compound	case	method	remark	highest phonon wavenumber at q = 0 (without LO–TO splitting) [cm^-1]
wurtzite cadmium selenide	+0.8% (11$\bar{2}$0) biaxial strain	DFT (r2SCAN)	without LO-TO splitting	182